1. Ge4SSe2Te [Pm], shear strain of +3% between the [010] and [100] directions: rev-vdW-DF2 theoretical minimum direct band gap 0.668 eV
2. C10H4F2O2S [Pnma], under 6 GPa pressure: r²SCAN+D3(BJ) (remark: doubtful: the result may have an error that comes from the set-up or the analysis) electron effective mass m* 2.27 m0
3. BaCuBiS3 [P21/m]: DFT-PBEsol average volume per atom 24 Å3/atom
4. Ir4HgAl3 [P4/mmm]: DFT-PBEsol electronic DOS in a window of about ±0.2 eV centered on the Fermi energy 0.299 states/eV per atom
5. GePt2S4Se2 [P3m1]: DFT-HSE06 theoretical energy band gap 0.6 eV
6. NbMoCo [P3m1]: DFT (LDA) electronic DOS in a window of about ±0.2 eV centered on the Fermi energy 1.162 states/eV per atom, average Fermi velocity 3.512 10⁵ m/s, spin polarisation near the Fermi level -8.49 %, maximum spin magnetic moment on a single atom 0.629 μB
7. Sn3TeS3Se2 [P3m1]: HSE06+D3(BJ) theoretical energy band gap 0.0 eV
8. Sc2Pd3Au4 [C2/m]: DFT-r2SCAN formation energy from the elements -0.7 eV per atom